Within PBE, BaPt2 (Fd-3m) is found to have a net moment of 0.00 μB per atom.
tetragonal Pd<sub>2</sub>Cu<sub>3</sub>Hg<sub>4</sub>In (P4/mmm) was studied in r2SCAN, where its net moment equals 0.00 μB per atom.